DFT results

According to r2SCAN on r2SCAN+rVV10 geometries, a Cl atom (bonded to Sn, and to Ir of the surface; one of 2 alike) of intact adsorbed SnCl4 on (111) surface of iridium with 25% of its fcc hollows occupied by oxygen in a 2×2 superstructure (coverage 0.98 × 10¹⁴ cm⁻²) (remark: at best metastable, as a reacted form is lower) has an initial-state Bader charge of Cl (no core hole) of -0.45 e, a QTAIM charge of Cl in the presence of the core hole, including the hole's charge of 0.03 e and an adsorbate's uptake of Bader electrons in response to core ionisation (overstates the charge transfer) of 0.65. According to DD-RSH-CAM, the P interstitial in ScAl7N8 (Cm, No. 8) (chemically ordered alloy) (remark: a lower state may be missing; the guest may have taken a host atom's site; not converged with the cell's size; a charge may not be stable; this method missed its lab check) has a (3-/-) charge transition level below the CBM of 0.30 eV. According to r2SCAN+rVV10, wz-GaN with a cation-site Fe concentration of 8.33% (stress-free, single Ga44Fe4N48 special quasirandom structure, collective polarization reversal through the hexagonal-BN-like intermediate) (remark: not checked against measurements; an electronic state is unsure) has a polarization reversal barrier of 449.5 meV per formula unit and an energy of the polarization-reversed state with respect to the starting state, for a fixed dopant arrangement of 0.0 meV per formula unit. At the harmonic transition-state theory on r2SCAN+rVV10//rev-vdW-DF2 level, the reaction CH* → C* + H* on Al/Cu-terminated θ-CuAl2(101) (remark: the same calculation in rev-vdW-DF2 missed its lab check on barriers; the surface itself rearranges) shows a log10 of the reverse rate constant in s⁻¹ at 300 °C, per site at unit coverages of 3.2. According to B2GP-PLYP-D3(BJ)//ωB97X-D3(BJ), gaseous RhOI2 (name: diiodooxorhodium) (remark: not checked against measurements; this method's vertical and adiabatic electronic energies are in an impossible order, so at least one is poor) has a vertical IE of 8.99 eV and an adiabatic ionization potential with rearrangement of the cation of 9.85 eV. According to r2SCAN on HSE06 geometries, the Ca–Al complex (Ca_Y–Al_Y) in cubic Y2O3 (Ia-3, No. 206) (charge 0, spin 1/2, on the Y site with 6 O at a mean 2.28 Å and the Y site with 6 O at a mean 2.28 Å, about C1 symmetry, nucleus: O with 1 Al at 1.88 Å and 3 Y at 2.40 to 2.59 Å, 2.72 Å from the atom with the most spin) (remark: a lower, rearranged state exists; in a test radical the isotropic part was over 25% off the all-electron value) has an isotropic part of the ¹⁷O hyperfine tensor of -19.3 MHz and a ¹⁷O anisotropic HFCC A_aniso (A∥ = A_iso + 2A_aniso) of -20.6 MHz. According to DFT-HSE06, the Y–Ti complex (Y_Zr–Ti_Hf) in HfZrO4 (Pc, No. 7) (polar orthorhombic phase, Hf and Zr in alternate (001) planes, charge 0, spin 1/2, about C1 symmetry, nucleus: Ti with 7 O at 1.93 to 2.29 Å, part of the defect, 2.03 Å from the atom with the most spin) (remark: transition-metal guests' couplings missed their lab check; a lower, rearranged state exists; much of the isotropic part may be the PAW potential's error; the orbital term is left out, and may be large) has a ⁴⁷Ti principal hyperfine coupling constant (smallest in magnitude) of 3.33 MHz, an intermediate-magnitude principal value of the ⁴⁷Ti hyperfine tensor of 4.13 MHz, a ⁴⁷Ti hyperfine matrix eigenvalue with the largest absolute value of 4.45 MHz and a core contribution to A_iso(⁴⁷Ti) of -2.52 MHz. At the transition-state theory on RPBE with r2SCAN+rVV10's prefactor level, a single W adatom on 1.5% biaxially tensile-strained Cu(110) (remark: not checked against measurements; the adatom is metastable, as it's lower once it enters or rearranges the surface; functionals disagree on its spin) shows a hop frequency per pathway in the second easiest direction at 25 °C of 1.2e-15 s⁻¹, a hop frequency per pathway in the second easiest direction at 100 °C of 3.8e-10 s⁻¹, a hop frequency per pathway in the second easiest direction at 250 °C of 0.00072 s⁻¹ and a hop frequency per pathway in the second easiest direction at 400 °C of 2.1 s⁻¹. At the harmonic transition-state theory on RPBE//rev-vdW-DF2 level, the elementary step Al(CH3)2Cl* ⟶ Al(CH3)Cl* + CH3* on Al3Ta(110) (Al termination) precovered with 3.6 N(CH3)2/nm² (slab area 1.4 × 10⁻¹⁴ cm² per cell) (remark: the layer rearranges into a higher form than its reference, and a lower one may exist; may be too fast, as any rise to the separated fragments isn't counted; the reactant is unbound in this method, so this means little) shows a log10 of the forward rate constant in s⁻¹ at 200 °C of 8.2, a log10 of the forward rate constant in s⁻¹ at 300 °C of 9.1 and a log10 of the forward rate constant in s⁻¹ at 400 °C of 9.8. According to r2SCAN ΔSCF on r2SCAN+rVV10 geometries, a C atom (in C2H5; bonded to 3 H and C; one of 2 alike) of reacted GaEt3 (split into C2H5Ga (on Pt) and 2 × C2H5 (on Pt)) on Pt(111) (clean surface) (coverage 0.94 × 10¹⁴ cm⁻²) (remark: not checked against measurements; other products may be lower) has a C 1s CLS (reference: C bonded to 3 H and C in gas-phase Et3Ga, work function φ of the adsorbate-free surface added) of -0.86 eV, an initial-state part of the C 1s shift (relative to C bonded to 3 H and C in gaseous GaEt3, after adding the adsorbate-free surface's work function) of 1.36 eV and a final-state (screening) part of the C 1s shift (relative to C bonded to 3 H and C in gaseous GaEt3, after adding the adsorbate-free surface's work function) of -2.22 eV. At the RPBE on r2SCAN+rVV10 geometries level, the Mo(110)/w-Al0.67Sc0.33N(0001)/Mo(110) capacitor in short circuit (8 cation planes thick, ordered alloy with zigzag chains of the rarer cation, bcc Mo strained to fit the film, single domain, with Y in place of all the outermost cations at its top interface, at the top electrode) (remark: the same calculation in r2SCAN+rVV10 missed its lab check; an interface reacted; carriers spilled into the film in r2SCAN+rVV10, so barriers and fields reflect a pinned band edge, not the interface; includes any change in the interface's bonding) shows an electron barrier with polarization pointing away from the electrode minus that with it pointing toward the electrode of -1.93 eV. According to r2SCAN+rVV10, the band of the Al-F stretch of F bonded to two Al (one mode per cell) at the reacting site after the step MoF6 → MoF5* + F* on Al(111) (clean) (computational cell 1.1 nm² in area) (remark: the product may have lower forms) has an average length of the stretching bonds of 1.829 angstrom and a Cartesian interatomic force constant along the bond of 7.3 eV/Å².